Computed values

tetragonal NiCoMn2 [#119] by DFT (PBEsol) (remark: doubtful) => compression modulus 193 GPa
monoclinic Sn4Ag3 [#12] by r2SCAN meta-GGA => formation energy from the elements 0.1 eV/atom
trigonal ScYN2 [#164], P_N center (next to 6 Y), site fraction 1/24 by HSE06 hybrid DFT => ΔE_sub 3.1 eV
tetragonal TaSr2O4 [#139], (100) face, t_film = 8.0 Å by HSE06 hybrid DFT => N(E) within ~0.2 eV of E_F 0.315 states/eV per atom
Zr3RuRh2 [P-3m1], (10-10) surface, 8.0 Å film by HSE06 hybrid DFT => N(E) within ~0.2 eV of E_F 0.566 states/eV per atom
zirconium dioxide, (001) surface slab, ≈8 Å thick, O → S substitution at the outermost O sites by PBE0@PBE => E_vac − E_VBM 7.7 eV
MnBiO4, (110) film, about 8 Å thick (on the ordered crystal's own axes), with Se for the outermost O by HSE03 => largest single-site spin moment (m_max) 3.244 μB
trigonal ordered Cd0.625Zn0.375S [#156], V_Zn^{0} center (site 2 of 3), 48-atom supercell, referenced to the pure elements by SOGGA (remark: doubtful: it includes the strain energy of another functional's geometry) => formation energy E_f 4.1 eV
Pa3P4 [I-43d] by HSE12s => N(E) within ~0.4 eV of E_F 0.733 states/eV per atom
cubic Bi3Hg4Ba4K4Sb [#215] by r2SCAN meta-GGA => harmonic mean of the directional hole effective masses 0.319 m₀, alloy formation enthalpy from the F-43m parent compounds KBaHgBi and KBaHgSb 0.086 meV per atom
cubic Fe3As [#221], (111) face, t_film = 8.3 Å by HSEsol (remark: doubtful: it includes the strain energy of another functional's geometry) => surface energy γ 1.6 J m⁻²
W [Pm-3n] by rSCAN => N(E) within ~0.4 eV of E_F 0.389 states/eV per atom
monoclinic Zn2Zr4S [#12], (100) face, t_film = 13.3 Å by DFT (PBEsol) => surface energy γ 2.0 J m⁻²
rhombohedral AgRuF6 [#148], Ag_i^{0} center, calculated in a cell of 32 atoms by r2SCAN meta-GGA => total spin magnetic moment of the cell 11 μB, largest single-site spin moment (m_max) 1.986 μB
BaSr2Lu4O9 [R3] by DFT (PBEsol) => mean atomic volume 15 Å3/atom
orthorhombic ordered In0.75Al0.25P0.5As0.5 [#38], Ga_In center (site 2 of 2), site fraction 1/12 by rev-vdW-DF2 (remark: doubtful: it includes the strain energy of another functional's geometry) => ΔE_sub -0.4 eV
Pu2Ni2In [P4/mbm], (100) surface, 3.5 Å film by DFT (PBEsol) (remark: not the ground state) => N(E) within ~0.2 eV of E_F 4.144 states/eV per atom, spin polarization near the Fermi level 89.21 %, largest single-site spin moment (m_max) 4.846 μB
tetragonal Zn8Ir4Ca [#139], V_Zn^{0} center (next to 4 Ir and 6 Zn), calculated in a cell of 26 atoms by r2SCAN+SOC => N(E) within ~0.4 eV of E_F 0.403 states/eV per atom
orthorhombic PdK2S2 [#36], (010) face, t_film = 5.7 Å by HISS+SOC => calculated energy gap 2.6 eV
Sc2C [P-3m1], (10-10) surface, 8.5 Å film by SevenNet-l3i5 (machine-learned potential) => surface energy γ 1.1 J m⁻²
Cd4I5Br3 [Pm] by HSE06+D3 => calculated energy gap 3.3 eV
rhombohedral ZnCu2IrSc4 [#166], V_Sc^{0} center (8-fold site), calculated in a cell of 32 atoms by r2SCAN+SOC => N(E) within ~0.4 eV of E_F 0.639 states/eV per atom
monoclinic ordered GaP0.75As0.25 [#6] by HSE06 hybrid DFT => calculated widest gap in the density of states around E_F 2.131 eV, calculated E_gap (HOMO-LUMO) 2.131 eV; vs measured: GaP0.75As0.25 (alloy, F-43m): band gap = 2.12 eV (300 K, indirect, single-crystal epitaxial film, optical measurement)
hexagonal MoNb3N4 [#187], V_Mo^{0} center, calculated in a cell of 32 atoms by TM => N(E) within ~0.4 eV of E_F 0.307 states/eV per atom
Cu2ZnSiS4 [Pmn21], Sc substituting for Zn, 1 in 4 by HSE06 hybrid DFT => cell length a 7.487 Å, b lattice parameter 6.469 Å, lattice parameter c 6.161 Å, average bond length at the dopant site (4 nearest neighbors) 2.530 Å, change in cell volume per atom 1.771 %
monoclinic CuYMg11 [#12], Li_Mg center (next to 1 Cu, 9 Mg and 2 Y), 9.09% Li-doped by HSE06 hybrid DFT => N(E) within ~0.4 eV of E_F 0.433 states/eV per atom
trigonal SnSrF6 [#149], Li_i^{0} center, 24-atom supercell, referenced to the pure elements by optB86b-vdW (remark: doubtful: it includes the strain energy of another functional's geometry) => formation energy E_f -1.8 eV
Al2CuAg3, (110) surface slab, ~9 Å thick, indexed on the ordered crystal's axes, outermost Ag replaced by Au by vdW-DF2 => WF 4.5 eV
monoclinic FeHf2Si2 [#12] by r2SCAN-L => N(E) within ~0.4 eV of E_F 0.544 states/eV per atom
trigonal Ni2CoFe [#164] by r2SCAN+rVV10 => N(E) within ~0.2 eV of E_F 0.893 states/eV per atom, average Fermi velocity 3.345 10⁵ m/s, spin polarization near the Fermi level -69.35 %, largest single-site spin moment (m_max) 2.890 μB
tetragonal Mo5W2Nb [#139], V_Mo^{0} center (next to 8 Mo), calculated in a cell of 32 atoms by r2SCAN+SOC => N(E) within ~0.4 eV of E_F 0.567 states/eV per atom
tetragonal In9Y2La [#123], Pb_In center (site 3 of 4), site fraction 1/18 by HSE06 hybrid DFT => N(E) within ~0.4 eV of E_F 0.388 states/eV per atom